{"compound": "ZrSb", "space_group": "#225", "method": "PET-OMAD-S (machine-learned potential)", "average volume per atom [Å³ per atom]": 24.1}